First-principles data

Within rev-vdW-DF2, the reaction H2O* + O* → 2 OH* on Ni/Si-terminated NiSi(111) precovered with 13.0 O per nm² (1.16 nm² cell) (remark: this method missed its lab check on clean surfaces' barriers; the surface itself rearranges; the layer rearranges into a lower form than its reference; an adsorbed state may be short-lived; the layer has a lower arrangement that the search missed; may include a further rebuilding of the surface; the products may have a lower form, or attract; the top lies below the separated reactants or products) is found to have an activation energy of the reverse reaction from the separately adsorbed products of -0.94 eV.